{"compound": "orthorhombic LuInO3", "space_group": "Pba2, #32", "system": "spin-restricted", "method": "HSE06 hybrid DFT", "calculated energy gap [eV]": 3.58}